Q: What does r²SCAN+rVV10 with HSE06 band edges give for Zn on Y's site in Y2ZnSe4 (Fd-3m) (in the growth that favours it most)?
A: The E_f(q = +1, EF = E_VBM) is 1.66 eV, the E_f(q = 0, EF = E_VBM) is 1.70 eV and the E_f(q = -1, EF = E_VBM) is 2.12 eV.

Task: estimate the r²SCAN with HSE06 band edges result for F on O's site in NaNO (P21/c) (site 4e at 0.03 0.15 0.86, in equilibrium with the phases into which the crystal would decompose).
Answer: defect formation energy E^f for a mid-gap Fermi level 1.78 eV

Task: estimate the r²SCAN+rVV10 with HSE06 band edges result for a fluorine-on-selenium substitution in BaB2Se4 (Cccm) (Wyckoff position 8l (0.25, 0.89, 0), growth limit with the lowest defect formation energy).
Answer: E_f(q = +1, EF = E_VBM) 0.53 eV and E_f(q = -1, EF = E_VBM) 4.83 eV

Q: What does hybrid DFT (HSE06) give for the (110) surface of CuZn2AlSe4 (I-42m) (ending in CuAlSe2 over Zn2Se2, from the bulk band edges)?
A: The ionization potential (IP) is 6.0 eV.

Task: estimate the r²SCAN with HSE06 band edges result for a fluorine-on-oxygen substitution in Ba2Bi2O5 (P21/c) (Wyck. 4e, frac. coords 0.31 0.73 0.96, defect's lowest-energy growth limit).
Answer: E_f(q = +1, EF = E_VBM) -0.73 eV and E_f(q = -1, EF = E_VBM) 3.65 eV

Task: estimate the r²SCAN+rVV10 result for the (001) surface of NH4Sn(SO4)F (P21/c) (terminated by HO (out of HO2) over O, NS (out of NHS), H (out of NHS), O, 2 H, F, O (out of HO2), Sn, Sn, HO2, F, O, 2 H, O, NHS, NHS, O, 2 H, O, F, HO2 and Sn).
Answer: surface energy γ 0.5 J/m²

Task: estimate the DFT (r2SCAN) result for the (0001) surface of V4GaAlN2 (P-6m2) (terminated by a half-occupied layer of Ga over V).
Answer: out-of-plane displacement of outer gallium atoms (positive away from the slab centre) -0.10 angstrom

Q: What does r²SCAN+rVV10 with HSE06 band edges give for a lanthanum-on-strontium substitution in SrCa3Te4 (Cmmm) (in the growth regime where the defect forms most readily)?
A: The E_f(q = +1, EF = E_VBM) is -1.75 eV and the E_f(q = 0, EF = E_VBM) is 0.51 eV.

Task: estimate the hybrid DFT (HSE06) result for a nitrogen-on-sulfur substitution in BiGa2S4 (P4/nnc) (remark: further charges may be stable).
Answer: transition level ε(-/+) measured from the VBM 0.69 eV and transition level ε(-/+) measured down from the CBM 2.61 eV

Task: estimate the r²SCAN with HSE06 band edges result for Al on Si's site in BaCa2Si3O9 (P-1) (site 2i at 0.38 0.4 0.78, in the growth that favours it most) (remark: further charges may be stable).
Answer: E_f(q = +1, EF = E_VBM) 2.15 eV, E_f(q = 0, EF = E_VBM) 1.51 eV and E_f(q = -1, EF = E_VBM) 3.20 eV

Task: estimate the r²SCAN+rVV10 result for the (100) surface of PrAuSb2 (P4/nmm) (terminated by PrAuSb2 over PrAuSb2).
Answer: WF 4.0 eV

Q: What does r²SCAN+rVV10 with HSE06 band edges give for a bromine-on-selenium substitution in Sr2Ge2Se5 (P21/c) (Wyck. 4e, frac. coords 0.32 0.51 0.29, defect's lowest-energy growth limit) (remark: further charges may be stable)?
A: The E_f(q = +1, EF = E_VBM) is -0.90 eV and the E_f(q = -1, EF = E_VBM) is 2.85 eV.

Q: What does hybrid DFT (HSE06) give for a random alloy of Zn0.75Mg0.25GeAs2 (I-42d)?
A: The gap from the valence-band maximum to the conduction-band edge at zone-boundary k = (0.5, 0.5, 0) is 1.43 eV.

Task: estimate the r²SCAN+rVV10 result for the (100) surface of defect chalcopyrite zinc indium selenide (terminated by Se over Se and ZnIn2).
Answer: energy of occupied surface states above the valence band maximum 0.54 eV and direction-averaged surface stress (tensile positive) 0.1 N/m

Q: What does DFT (r2SCAN) give for Mg4Ir7As6 (Im-3m)?
A: The Fermi-level density of states g(EF) in the presence of SOC is 0.34 per eV per atom.

Task: estimate the DFT (r2SCAN) result for the (10-11) surface of CaRu2O6 (P-31m) (terminated by a half-occupied layer of Ca over O).
Answer: surface energy γ 1.2 J/m²